DFT results

Calculations on the C-Si pair (C_O–Si_Hf) in monoclinic HfO₂ (P2₁/c) with r2SCAN meta-GGA (remark: C_O–Si_Hf(+6) has rearranged away from the named sites; C_O–Si_Hf(+6) may not be converged) yield a trap level Et − Ev (4+/6+) of 1.08 eV.

Calculations on a Zr self-interstitial in GdFeO3-type BaZrS₃ (in the growth limit that most favours this defect) with r2SCAN+rVV10 with HSE06 band edges (remark: further charges may be stable) yield a defect formation energy at the valence band maximum (q = +4) of -4.98 eV.

With r2SCAN meta-GGA, we obtain for the (110) facet of Y₃GaC (Pm3̄m) (terminated by a half layer of Y, with YGaC beneath) a half the trace of the surface stress tensor (tensile positive) of 1.7 N/m.

With r2SCAN meta-GGA, we obtain for a dilute Y impurity in ZrAl3-type MnPd₃ (remark: it replaces Mn; with a chemical potential of -1.28 eV for the replaced atom) a heat of solution with respect to the pure elemental solute of -2.95 eV.

With r2SCAN with HSE06 band edges, we obtain for a missing O atom in CaB₄O₇ (Pmn2₁) (Wyck. 2a, frac. coords. 0 0.78 0.6, most defect-favoring growth limit) a formation energy for EF in the middle of the band gap of 2.43 eV.

Calculations on B on Ge's site next to Bi on Ge's site in diamond-cubic Ge (Fd-3m) with r2SCAN meta-GGA yield a lowest obtained energy ΔE_min at 4.01 Å defect spacing and charge 0, measured from the closest-pair configuration of 0.13 eV, a lowest obtained energy ΔE_min at 4.71 Å defect spacing and charge 0, measured from the closest-pair configuration of 0.22 eV and a lowest obtained energy ΔE_min at 5.68 Å defect spacing and charge 0, measured from the closest-pair configuration of 0.23 eV.

With r2SCAN meta-GGA, we obtain for the (001) facet of La₂Pd₃ZnSn₄ (P4̄m2) (Pd-terminated, with 2 Sn beneath) a work function φ of 4.6 eV.

Calculations on O-site N in Sr₂Zn₂O₂SeS (P3m1) (Wyckoff position 1c at (2/3, 1/3, 0.43), chemical potential limit giving the lowest defect formation energy) with r2SCAN with HSE06 band edges yield a formation energy for EF in the middle of the band gap of 3.01 eV.

With r2SCAN meta-GGA, we obtain for the B-H pair (B_Mg–Hᵢ) in MgO (Fm3̄m) a metastable trap level Et − Ev (1+/2+) of 3.46 eV and a metastable trap level Et − Ev (0/1+) of 1.47 eV.

Calculations on the (021) facet of CsAgBr₂ (Cmcm) (Br-terminated, with Ag beneath) with r2SCAN+rVV10 yield a shift of the outer Br atoms toward the vacuum, relative to the slab midplane of -0.29 Å.

With DD-RSH-CAM, we obtain for O-site C in Sn₂O(SO₄) (P4̄2₁c) (Wyckoff 8e, x = 0.17, y = 0.19, z = 0.65) a trap level Et − Ev (2-/1-) of 2.99 eV and a trap depth Ec − Et (2-/1-) of 2.83 eV.

Calculations on the (10-10) surface of Y10Sn3Sb3 (P-62m) (ending in SnSb over 2 Y) with r2SCAN meta-GGA yield a half the trace of the surface stress tensor (tensile positive) of 1.4 N/m.